Simulation summary

* lacunar spinel Mo₄GaS₈ in F4̄3m, (100)-oriented surface: DFT (r2SCAN) ionisation energy 5.28 eV
* tetragonal Al₂Nd₂SrO₇ in I4/mmm, (001)-oriented surface: r2SCAN+rVV10 (remark: 4f levels left out) ionisation energy 4.61 eV
* trigonal AlBiTeO₆ in P312, (0001)-oriented surface: DFT (r2SCAN) ionisation energy 5.51 eV
* spinel Rh₂ZnO₄, (111)-oriented surface: r2SCAN+rVV10 ionisation energy 4.22 eV
* orthorhombic Rb₃SbSe₄ in Pnma, (010)-oriented surface: r2SCAN+rVV10 ionisation energy 4.39 eV
* tetragonal TbCsTe₄ in P4/nbm, (001)-oriented surface: DFT (r2SCAN) (remark: 4f levels left out) ionisation energy 1.15 eV
* CuAl3As2Se2 in P-4m2, (001) surface: DFT (r2SCAN) ionisation energy 6.01 eV
* tetragonal ZnCN₂ in I4̄2d, (110)-oriented surface: r2SCAN+rVV10 ionisation energy 6.28 eV
* Au2ThF8 in P-1, (01-1) surface: r2SCAN+rVV10 ionisation energy 9.22 eV
* monoclinic AlLiNa₂F₆ in P2₁/c, (102̄)-oriented surface: r2SCAN+rVV10 ionisation energy 7.54 eV
* rhombohedral HgMgTeSe in R3m, (112̄0)-oriented surface: r2SCAN+rVV10 ionisation energy 5.36 eV
* monoclinic La₂OS₂ in P2₁/c, (011)-oriented surface: DFT (r2SCAN) ionisation energy 5.13 eV
* rhombohedral Bi₂Se₃ in R3̄m, (0001)-oriented surface: r2SCAN+D4 ionisation energy 5.91 eV
* β-Zn₂P₂O₇ in C2/m, (110)-oriented surface: DFT (r2SCAN) ionisation energy 7.74 eV
* CaGa2S4 in P21/c, (100) surface: DFT (r2SCAN) ionisation energy 6.25 eV
* Nd3NSe3 in Pnma, (100) surface: DFT (r2SCAN) (remark: 4f levels left out) ionisation energy 5.13 eV